First-principles data

According to r2SCAN+D3(BJ)-ATM, Si6CSn4Ge (P1, #1) has a DOS within ~0.4 eV of EF of 0.061 states/eV per atom.
At the PBEsol level, a neutral interstitial lithium atom (Li_{i}) in zinc-blende GaSb (32-atom supercell) shows a calculated highest occupied to lowest unoccupied eigenvalue gap of 0.000 eV.
According to r2SCAN, the neutral silicon vacancy (V_{Si}) (next to 2 Hf, 2 Si and 5 Ti) in ordered Hf0.25Ti0.75Si (Pmc2_1, #26) (32-atom cell, chemical potentials of the pure elements) has a defect formation energy of 2.80 eV.
At the r2SCAN level, a neutral chromium-on-copper antisite defect (Cr_{Cu}) (next to 12 Cu) in CrCu7 (Fm-3m, #225) (32-atom supercell) shows a DOS within ~0.4 eV of EF of 0.354 states/eV per atom, an electron spin polarization in an energy window around EF of -5.99 %, a total spin magnetic moment of the cell of 21.15 μ_B and a highest spin moment of any atom of 3.557 μ_B.
At the optB88-vdW level, the neutral tin vacancy (V_{Sn}) (4-fold site) in Ba2ScPd4Sn3 (P-4m2, #115) (30-atom supercell) shows a DOS within ~0.4 eV of EF of 0.669 states/eV per atom.
According to SG4, a (110) slab of YbAu2 (I4/mmm, #139) (d_slab = 12.9 Å) (remark: doubtful: it includes the strain energy of another functional's geometry) has a surface formation energy of 0.76 J/m^2.
At the PBEsol level, Ti3C2Si (P63/mmc) shows a DOS within ~0.4 eV of EF of 0.303 states/eV per atom.
According to r2SCAN, the neutral potassium vacancy (V_{K}) (site 2 of 2) in K3InCl6 (R-3, #148) (30-atom supercell) has a mean radial displacement of the defect's first coordination shell (positive outward) of 0.024 Å and a maximum atomic displacement in the host lattice of 0.160 Å.
According to r2SCAN, Zr substituting for Ti (site 4 of 4) in HfTi4NbN6 (Pm) (1 in 8) has a DOS within ~0.4 eV of EF of 0.385 states/eV per atom.
At the r2SCAN+D3(BJ) level, AlBiSe (P2_1/m, #11) shows a ΔHf of -0.50 eV/atom.
According to SevenNet-0 (machine-learned potential), antimony incorporated on the tellurium sublattice (Sb_{Te}) (site 1 of 2) in Ge6S3SeTe2 (P1, #1) (1 out of 4) (remark: doubtful: it relaxed to a cell whose proportions differ from the given one's by over 8%) has a substitutional energy of 0.47 eV.
At the HSE06 level, the (010) surface of Hf6C5O (C2/m) (4.9 Å film) shows an E_vac − EF of 3.69 eV.